DFT results

When Si-site Ti complexed with C-site F (Ti(Si)–F(C)) in 4H-SiC (4H polytype, charge -1, on the C site with 4 Si at 1.89 Å and the Si site with 4 C at 1.89 to 1.90 Å, atom: Si with 1 F at 1.60 Å and 3 C at 1.83 to 1.84 Å, 1.6 Å from the defect) is calculated with PBEsol ΔSCF on r²SCAN geometries (remark: such values missed their lab check; the frozen core may make Si's shifts 10 to 20% too large), the ΔEB(Si 2p) relative to the same site in the perfect lattice is 0.44 eV and the Si 2p core-level shift with respect to the site-averaged pristine bulk value is 0.42 eV.

We ran HSE06 ΔSCF on a Si atom (bonded to 3 N at 1.71 to 1.79 Å and 1 Se at 2.27 Å; bonded to the added Se; 2.1 Å into the amorphous Si3N4 from the interface at the metal face (0001) of Al0.25Ga0.75N) at an N dangling bond (backed by two Si and one Al) with Se in place of the N (charge 0; 1.4 Å into the amorphous Si3N4 from the interface at the metal face (0001) of Al0.25Ga0.75N) in a stack of Si3N4 on polar Al0.25Ga0.75N surfaces (remark: atoms' shifts narrowly missed their lab check; one small model of the interface; the frozen core made Si's shifts 12% too large in test molecules) and found that its Si 2p core-level shift with respect to the mean binding energy in the interior of a-Si3N4 without the defect is -0.24 eV.

When the O vacancy complexed with O-site F (V(O)–F(O)) in zircon (ZrSiO4) (charge +1, atom: Si with 2 O at 1.64 to 1.65 Å and 1 F at 1.78 Å, 1.3 Å from the defect) is calculated with PBEsol ΔSCF on r²SCAN geometries (remark: such values missed their lab check; the frozen core may make Si's shifts 10 to 20% too large), the Si 2p BE shift vs. pristine crystal is 0.01 eV.

When a Si atom (bonded to 4 O at 1.58 to 1.80 Å; 2.7 Å from the defect's centre; 3.3 Å into the amorphous SiO2 from the interface) at an O vacancy (charge +2; 5.2 Å into the amorphous SiO2 from the interface) in a stack of SiO2 film on Si3N4 is calculated with HSE06 ΔSCF (remark: atoms' shifts narrowly missed their lab check; one small model of the interface; the frozen core made Si's shifts 12% too large in test molecules; not converged with the cell's size), the defect-induced shift in the Si 2p binding energy of the same atom is 1.80 eV.

We ran r²SCAN ΔSCF on Al-site Si complexed with Al-site Ga (Si(Al)–Ga(Al)) in AlN (charge -1, atom: Si with 4 N at 1.68 to 1.80 Å, part of the defect) (remark: such values missed their lab check; the frozen core may make Si's shifts 10 to 20% too large) and found that its ΔEB(Si 2p) relative to Si_Al (q = +1) is -1.38 eV, its initial-state term of ΔEB(Si 2p) (reference: Si on the Al site, defect charge +1) is -1.31 eV and its final-state component of the Si 2p CLS (vs. Si_Al with q = +1) is -0.07 eV.

When a Si atom (bonded to 1 O at 1.68 Å, 2 Si at 2.39 to 2.48 Å and 1 Ge at 2.47 Å; 1.3 Å from the defect's centre; 0.3 Å into the Si0.5Ge0.5 from the Si0.5Ge0.5/SiO2 interface at the channel's upper face) at an O vacancy (charge 0; 0.1 Å into the amorphous SiO2 from the Si0.5Ge0.5/SiO2 interface at the channel's upper face) in a stack of HfO2/SiO2 on (001) Si0.5Ge0.5 coherently strained to silicon is calculated with r²SCAN ΔSCF on HSE06 geometries (remark: atoms' shifts narrowly missed their lab check; one small model of the interface; the alloy is an ordered stand-in; the frozen core made Si's shifts 12% too large in test molecules), the Si 2p XPS chemical shift relative to the average binding energy inside defect-free Si0.5Ge0.5 is 1.28 eV.

When a Si atom (bonded to 4 O at 1.61 to 1.63 Å; 3.0 Å from the defect's centre; 1.1 Å into the amorphous SiO2 from the SiO2/HfO2 interface nearest the channel's upper face) at an O vacancy (charge 0; 0.9 Å into the amorphous SiO2 from the SiO2/HfO2 interface nearest the channel's upper face) in a stack of HfO2/SiO2/Si(001) is calculated with PBEsol ΔSCF on HSE06 geometries (remark: atoms' shifts narrowly missed their lab check; one small model of the interface; includes a wider rearrangement of the stack; its carriers may lie in a trap of the stack's own; atoms move off their sites; a lower structure may be missing; the frozen core made Si's shifts 12% too large in test molecules; not converged with the cell's size), the defect-induced shift in the Si 2p binding energy of the same atom is 0.18 eV and the contribution of initial-state effects to the silicon 2p XPS shift compared with the same atom without the defect is 0.12 eV.

We ran HSE06 ΔSCF on r²SCAN geometries on La-site Sr complexed with Al-site Si (Sr(La)–Si(Al)) in rhombohedral LaAlO3 in R-3c, No. 167 (charge 0, atom: Si with 6 O at 1.80 to 1.83 Å, part of the defect) (remark: such values missed their lab check; the frozen core may make Si's shifts 10 to 20% too large) and found that its ΔEB(Si 2p) relative to Si_Al (q = +1) is -0.12 eV.

When B-site Si complexed with N-site O (Si(B)–O(N)) in hexagonal BN (at the measured lattice, charge -2, atom: Si with 2 N at 1.79 to 1.86 Å and 2 B at 2.09 to 2.12 Å, part of the defect) is calculated with HSE06 ΔSCF on r²SCAN geometries (remark: such values missed their lab check; the frozen core may make Si's shifts 10 to 20% too large), the ΔEB(Si 2p) relative to Si_B (q = +1) is -4.57 eV.

We ran HSE06 ΔSCF on r²SCAN geometries on the N vacancy complexed with Si-site Hf (V(N)–Hf(Si)) in beta-Si3N4 in P63/m, No. 176 (charge -1, on the N site with 3 Si at 1.73 Å, atom: Si with 3 N at 1.78 to 1.81 Å, 1.7 Å from the defect) (remark: such values missed their lab check; the frozen core may make Si's shifts 10 to 20% too large) and found that its Si 2p BE shift vs. pristine crystal is -1.99 eV.

We ran HSE06 ΔSCF on a Si atom (bonded to 1 O at 1.64 Å and 3 Si at 2.35 to 2.38 Å; bonded to the added O; 1.1 Å into the Si from the interface) at an N dangling bond (backed by two Si) with O in place of the N (charge 0; 0.1 Å into the amorphous SiO2 from the interface) in a stack of nitrided Si(110)/SiO2 stack (remark: atoms' shifts narrowly missed their lab check; one small model of the interface; the frozen core made Si's shifts 12% too large in test molecules) and found that its defect-induced shift in the Si 2p binding energy of the same atom is 0.46 eV.

When a Si atom (bonded to 3 O at 1.62 to 1.64 Å and 1 Si at 2.41 Å; 1.2 Å from the defect's centre; 4.0 Å into the amorphous SiO2 from the interface) at an O vacancy (charge 0; 3.4 Å into the amorphous SiO2 from the interface) in a stack of SiO2 on strained Si0.75Ge0.25(110) lattice-matched in plane to Si is calculated with PBEsol ΔSCF on HSE06 geometries (remark: atoms' shifts narrowly missed their lab check; one small model of the interface; the frozen core made Si's shifts 12% too large in test molecules), the defect-induced shift in the Si 2p binding energy of the same atom is -0.60 eV, the contribution of initial-state effects to the silicon 2p XPS shift compared with the same atom without the defect is -0.11 eV and the final-state relaxation contribution to the Si 2p BE shift vs. the same atom with no defect is -0.49 eV.

When a Si atom (bonded to 4 Si at 2.36 to 2.60 Å; 2.2 Å from the defect's centre; 7.9 Å into the Si from the other interface) at a Si vacancy (charge -2; 9.3 Å into the Si from the interface) in a stack of Si(001)–Si3N4 interface is calculated with HSE06 ΔSCF (remark: atoms' shifts narrowly missed their lab check; one small model of the interface; the frozen core made Si's shifts 12% too large in test molecules), the Si 2p binding energy shift with respect to the average in the interior of defect-free silicon is -0.90 eV.

When a Si atom (bonded to 3 Si at 2.33 to 2.47 Å; 3.8 Å from the defect's centre; 4.3 Å into the Si from the interface) at a Si vacancy (charge 0; 4.6 Å into the Si from the interface) in a stack of Si(001)–HfO2 interface is calculated with r²SCAN ΔSCF on HSE06 geometries (remark: atoms' shifts narrowly missed their lab check; one small model of the interface; atoms move off their sites; the defect has rebonded away from its first site; the frozen core made Si's shifts 12% too large in test molecules), the defect-induced shift in the Si 2p binding energy of the same atom is 0.39 eV.

When a Si atom (bonded to 4 C at 1.84 to 1.92 Å; bonded to the added C; 5.7 Å into the 4H-SiC from the interface at the Si face (0001) of 4H-SiC) at interstitial C (charge +2; 6.8 Å into the 4H-SiC from the interface at the Si face (0001) of 4H-SiC) in a stack of 4H-SiC slab with SiO2-covered polar surfaces is calculated with HSE06 ΔSCF (remark: atoms' shifts narrowly missed their lab check; one small model of the interface; the frozen core made Si's shifts 12% too large in test molecules), the shift in the silicon 2p core-electron binding energy from its mean inside the pristine 4H-SiC is 1.38 eV.

When Si on In's site next to interstitial H in CuAu-I ordered InGaAs2 in P-4m2 (In and Ga in alternate (001) planes (the real alloy is mostly random), charge 0, atom: Si with 1 H at 1.52 Å and 4 As at 2.39 to 2.91 Å, part of the defect) is calculated with HSE06 ΔSCF on r²SCAN geometries (remark: such values missed their lab check; one k-point can split like atoms by about 0.3 eV; the frozen core may make Si's shifts 10 to 20% too large), the ΔEB(Si 2p) relative to Si_Ga (q = +1) is -0.77 eV.

We ran HSE06 ΔSCF on a Si atom (bonded to 4 O at 1.53 to 1.78 Å; 2.6 Å from the defect's centre; 3.3 Å into the amorphous SiO2 from the interface) at an O vacancy (charge +2; 3.0 Å into the amorphous SiO2 from the interface) in a stack of orthorhombic Hf0.5Zr0.5O2(100) on amorphous SiO2 (remark: atoms' shifts narrowly missed their lab check; one small model of the interface; the alloy is an ordered stand-in; the frozen core made Si's shifts 12% too large in test molecules) and found that its Si 2p core-level shift with respect to the mean binding energy in the interior of a-SiO2 without the defect is 1.89 eV.

When a Si atom (bonded to 2 Si at 2.36 to 2.48 Å and 1 Ge at 2.39 Å; 2.1 Å from the defect's centre; 6.3 Å into the Si0.5Ge0.5 from the interface) at a Si vacancy (charge 0; 7.7 Å into the Si0.5Ge0.5 from the interface) in a stack of pseudomorphic Si0.5Ge0.5 on Si(001) is calculated with HSE06 ΔSCF (remark: atoms' shifts narrowly missed their lab check; one small model of the interface; the frozen core made Si's shifts 12% too large in test molecules), the defect-induced shift in the Si 2p binding energy of the same atom is 0.13 eV.

We ran r²SCAN ΔSCF on HSE06 geometries on a Si atom (bonded to 3 O at 1.63 to 1.66 Å and 1 Si at 2.47 Å; 1.4 Å from the defect's centre; 1.3 Å into the amorphous Si2N2O from the interface) at an O vacancy (charge 0; 0.1 Å into the Si from the interface) in a stack of Si(001)–Si2N2O interface (remark: atoms' shifts narrowly missed their lab check; one small model of the interface; the frozen core made Si's shifts 12% too large in test molecules) and found that its defect-induced shift in the Si 2p binding energy of the same atom is -0.85 eV.

We ran PBEsol ΔSCF on HSE06 geometries on a Si atom (bonded to 1 H at 1.47 Å, 2 O at 1.64 to 1.68 Å and 1 N at 1.76 Å; bonded to the added H; 1.7 Å into the amorphous Si4O5N2 from the interface) at an O vacancy with added H (charge 0; spin moment 1 μB; 0.3 Å into the amorphous Si4O5N2 from the interface) in a stack of Si4O5N2 on Si(001) (remark: atoms' shifts narrowly missed their lab check; one small model of the interface; the mean of any spin-split line; the frozen core made Si's shifts 12% too large in test molecules) and found that its defect-induced shift in the Si 2p binding energy of the same atom is -0.62 eV.

When a Si atom (bonded to 1 H at 1.65 Å, 2 Si at 2.33 Å and 2 Ge at 2.37 to 2.57 Å; bonded to the added H; 1.0 Å into the Si from the interface) at interstitial H (charge -1; 1.9 Å into the Si from the interface) in a stack of pseudomorphic Ge on Si(001) is calculated with HSE06 ΔSCF (remark: atoms' shifts narrowly missed their lab check; one small model of the interface; the frozen core made Si's shifts 12% too large in test molecules), the defect-induced shift in the Si 2p binding energy of the same atom is -0.41 eV.